The Vac_O-Vac_O complex in theta-aluminium oxide in C2/m (charge -1, spin 1/2, on the O site with 3 Al at a mean 1.83 Å and the O site with 3 Al at a mean 1.79 Å, about C1 symmetry, nucleus: O with 4 Al at 1.84 to 2.00 Å, 4.42 Å from the atom with the most spin) was studied in HSE06, where its net p spin on the atom (in its PAW sphere) equals 0.014 electrons.
Within HSE06, the N_O-In_Hf complex in monoclinic hafnium dioxide (charge -1, spin 1/2, on the O site with 3 Hf at a mean 2.08 Å, about C1 symmetry, nucleus: O with 4 Hf at 2.13 to 2.25 Å, 2.94 Å from the atom with the most spin) (remark: this charge is never the stable one) is found to have a net p spin on the atom (in its PAW sphere) of 0.011 electrons.